With TPSS, we obtain for TaSiC2 (space group P3m1) (P3m1 order with 12% unlike pairs) (remark: doubtful: it includes the strain energy of another functional's geometry) an E$_{form}$ of -0.09 eV/atom.
With GW (G0W0 from PBE), we obtain for ordered Hf$_{0.5}$Zr$_{0.5}$S$_2$ (space group P$\bar{3}$m1, No. 164) (uniaxial [1$\bar{1}$00] strain of -1.6%) a calculated E$_{gap}$ of 1.46 eV.
Calculations on WS2 (space group P-3m1) with PBEsol (remark: doubtful: it includes the strain energy of another functional's geometry) yield an E − E_2H of 297.6 meV per atom.
Calculations on ordered TlInI$_{0.5}$Cl$_{0.5}$Br (space group P4mm, No. 99) (uniaxial [110] strain of -1.2%) with HSE06@PBE yield a calculated E$_{gap}$ of 2.07 eV.
With PET-OMAD-S (machine-learned potential), we obtain for YTaAg3Ga3 (space group P-4m2) an E$_{form}$ of -0.14 eV/atom.
Measurements on unstrained Si (Fd-3m) find a smallest direct gap of 3.43 eV (0 K, at zone centre). Calculations on hexagonal diamond silicon (space group P6$_3$/mmc, No. 194) ((0001) in-plane biaxial strain of +3.6%, no out-of-plane cell relaxation) with SCC-DFTB (tight binding) yield a calculated smallest direct gap of 0.585 eV.
Calculations on RuNi (space group P4/mmm, No. 123) with r²SCAN (remark: without LO-TO splitting) yield a highest-frequency Γ mode without LO–TO splitting of 235 1/cm.
With HSE06, we obtain for FeAlNP (space group P3m1, No. 156) (remark: not the ground state) a calculated E$_{gap}$ of 0.00 eV.